Computed values

Q: What does DFT (PBEsol) give for a Te-for-Cl substitution (site 2 of 2) in hexagonal nickelous chloride (P6<sub>3</sub>mc) (1 out of 16)?
A: The net spin moment of the cell is 14.96 μB and the largest spin moment on one atom is 1.422 μB.

Q: What does r2SCAN meta-GGA give for a neutral Ga vacancy (site 2 of 3) in Ga3AlN4 (R3m) (32-atom cell)?
A: The net spin moment of the cell is 3 μB and the largest spin moment on one atom is 0.652 μB.

Task: estimate the r2SCAN meta-GGA result for a neutral missing B atom in orthorhombic B<sub>2</sub>BaGa<sub>2</sub>O<sub>7</sub> (Cmcm) (simulation box of 24 atoms).
Answer: net spin moment of the cell 3 μB and largest spin moment on one atom 0.971 μB

Q: What does optB86b-vdW give for a N-for-O substitution (site 1 of 3) in double perovskite HfLa<sub>2</sub>MgO<sub>6</sub> (1 out of 24)?
A: The net spin moment of the cell is 1 μB and the largest spin moment on one atom is 0.489 μB.

Task: estimate the r²SCAN+rVV10 result for Cd substituting for V in TaVO5 (Pnma) (1 in 4).
Answer: net spin moment of the cell 3 μB and largest spin moment on one atom 1.065 μB

Task: estimate the r²SCAN+rVV10 result for a W-for-Ni substitution in dinickel orthosilicate spinel (25% W doping).
Answer: net spin moment of the cell 8 μB

Q: What does DFT (PBEsol) give for a Ga-for-Si substitution in trigonal BaMgO<sub>8</sub>Si<sub>2</sub>Sr<sub>2</sub> (P-3m1) (1 out of 6)?
A: The net spin moment of the cell is 0.996 μB and the largest spin moment on one atom is 0.211 μB.

Q: What does TPSS give for an In-for-Cu substitution in cubic copper(I) tetracyanoborate (P-43m) (1 out of 4)?
A: The net spin moment of the cell is 2 μB.